Simulation summary

TlCrO$_2$ [R-3m] / DFT-r2SCAN / mean atomic volume: 13 Å³ per atom
U$_2$Hf [P6/mmm] / DFT-r2SCAN / mean atomic volume: 21 Å³ per atom
LaPtAl$_2$Ge [I4mm] / DFT-PBE / mean atomic volume: 20 Å³ per atom
Cs3P7 [P41] / DFT-HSE06 / mean atomic volume: 36 Å³ per atom